[r²SCAN] TiTa in P4/mmm: cell length a = 4.661 Å, cell length c = 6.469 Å, density = 10.82 g/cm³, mean NN distance = 2.813 Å, separation of the closest pair of atoms = 2.794 Å
[r²SCAN] ordered Zr0.5Hf0.5O2 in I41/a: cell length a = 5.066 Å, cell length c = 10.40 Å, density = 8.302 g/cm³, mean NN distance = 2.052 Å
[r²SCAN] NaLaTi2O6 in R3: cell length a = 5.468 Å, cell length c = 13.38 Å
[r²SCAN] Sr2Ca6Ir in Fm-3m: cell length a = 11.44 Å, density = 2.696 g/cm³, mean NN distance = 3.051 Å, separation of the closest pair of atoms = 2.767 Å
[r²SCAN] CaRhAl5 in P4/mmm, lanthanum atom occupying a calcium lattice site (La_Ca), 1 in every 4 substituted: cell length a = 4.305 Å, cell length c = 6.957 Å, mean distance between the dopant and its 12 nearest neighbours = 3.070 Å, relative change in mean atomic volume = 1.705 %
[r²SCAN] ordered Sn0.125Ge0.75Si0.125 in I-4: cell length a = 5.761 Å, cell length c = 11.46 Å
[GGA-PBEsol] SrGd2O4 in Fd-3m: cell length a = 9.838 Å
[r²SCAN] fluorite-type PtSn2 in Fm-3m, tungsten atom occupying a platinum lattice site (W_Pt), 1 in every 8 substituted: cell length a = 6.473 Å, mean distance between the dopant and its 8 nearest neighbours = 2.784 Å, relative change in mean atomic volume = -0.378 %
[r²SCAN] famatinite-type Cu3SbSe4, phosphorus atom occupying an antimony lattice site (P_Sb), 1 in every 4 substituted: cell length a = 5.619 Å, cell length c = 11.19 Å, mean distance between the dopant and its 4 nearest neighbours = 2.329 Å, relative change in mean atomic volume = -2.439 %
[GGA-PBEsol] Ca2GdO3 in C2/m, yttrium atom occupying a gadolinium lattice site (Y_Gd), 1 in every 4 substituted: cell length a = 5.829 Å, b = 3.364 Å, cell length c = 8.347 Å, mean distance between the dopant and its 6 nearest neighbours = 2.372 Å, relative change in mean atomic volume = -0.452 %
[r²SCAN] NbPd9Al2 in P4/mmm: cell length a = 3.903 Å, cell length c = 11.63 Å
[r²SCAN] PtAgCu8Al2 in P1, lithium atom occupying a silver lattice site (Li_Ag), 1 in every 4 substituted: cell length a = 3.647 Å, b = 3.741 Å, cell length c = 11.36 Å, mean distance between the dopant and its 12 nearest neighbours = 2.625 Å, relative change in mean atomic volume = -0.773 %